Computed values

FeIr7 (space group Fm-3m)
functional: r²SCAN
Fe–Ir nearest-neighbor distance: 2.71 Å
shortest Ir–Ir distance: 2.71 Å

Mg<sub>5</sub>IrPd<sub>4</sub> (space group #123)
functional: r²SCAN
ρ × λ (worst axis): 19.5 ×10⁻¹⁶ Ω m²

La4Ag2InGa (space group R-3m)
functional: r²SCAN
elastic modulus c<sub>11</sub>: 71.7 GPa
elastic modulus c<sub>12</sub>: 50.1 GPa
elastic modulus c<sub>13</sub>: 34.8 GPa
elastic modulus c<sub>33</sub>: 86.7 GPa
elastic modulus c<sub>44</sub>: 15.2 GPa
elastic modulus c<sub>14</sub>: -2.4 GPa

Na3Th2PuN6 (space group C2/m, monoclinic)
functional: r²SCAN
300 K effective density of valence-band states N<sub>V</sub>: 4.9e+19 cm⁻³
energy offset ΔE to the next same-spin valence band: 0.54 eV
absolute energy difference between the majority- and minority-spin VBMs: 0.13 eV